First-principles data

FeAsS [P21/c] (-0.75% biaxial strain in the (001) plane) was studied in r2SCAN, where its strain energy Es equals 2.058 meV atom⁻¹ and its average in-plane normal stress (+ tensile, − compressive) equals -3.108 GPa. Within PBEsol, MgCd3S2Te2 [P3m1] (remark: doubtful: it includes the strain energy of another functional's geometry) is found to have a ΔHf of -0.6 eV per atom. Within r2SCAN, AlIn₃N₄ [Cm] (-1.5% biaxial strain in the (010) plane) is found to have a volume per atom of 14 Å³ per atom. InAg₃O₂ [Pmma] was studied in PBE, where its N(E) within ~0.4 eV of EF equals 0.170 states/eV per atom.